First-principles data

ScZnNiIn (#216) was studied in MACE-MPA-0 (machine-learned potential), where its bulk modulus K equals 97 GPa. Within DFT-PBEsol, Ba2RuRhGe2 (#115) is found to have a bulk modulus K of 30 GPa. Within DFT-PBEsol, ScHf2N3 (#71) is found to have a bulk modulus K of 261 GPa. ordered BaLaIn0.5Ga1.5Al2 (#107) was studied in DFT-r2SCAN, where its bulk modulus K equals 31 GPa. Within PET-MAD-S 1.6 (machine-learned potential), ordered Ba2CuAs0.5P0.5 (#10) is found to have a bulk modulus K of 24 GPa. VWNbC3 (Imm2) was studied in PET-OMat-S (machine-learned potential), where its bulk modulus K equals 301 GPa. Within rVV10, SrPbMg2O2S2 (#156) is found to have a bulk modulus K of 64 GPa. ordered CdS0.2Se0.4Te0.4 (#160) was studied in PET-MAD-S 1.6 (machine-learned potential), where its bulk modulus K equals 60 GPa. CaZn5O6 (#157) was studied in PET-MAD-S 1.6+D3(BJ) (machine-learned potential), where its bulk modulus K equals 134 GPa. Within DFT-r2SCAN, ordered Ga0.4Al0.6Sb (#44) is found to have a bulk modulus K of 55 GPa. YScRhNi (#216) was studied in DFT-PBEsol, where its bulk modulus K equals 118 GPa. Within PET-MAD-S 1.6 (machine-learned potential), ordered K0.5Na0.5ICl2 (#2) is found to have a bulk modulus K of 12 GPa.